Within LAK on r²SCAN geometries, GaAlAs2 (P-4m2) with Be on 3.12% of the Al sites (3.4×10²⁰ cm⁻³) (ordered alloy, periodic array of neutral dopants, at the undoped r2SCAN lattice, no spin-orbit coupling) (remark: not checked against measurements) is found to have a Γ-valley energy relative to the conduction band minimum in the undoped host of 0.144 eV, a change with doping in the energy of the zone-centre valley relative to the conduction band edge of 0.002 eV, an energy of the electron valley a fraction 0.94 from Γ toward M, referenced to the CBM, undoped host of 0.248 eV and a doping-induced change in the energy of the conduction valley at 0.94 of the way along Γ→M relative to the CBM of 0.007 eV.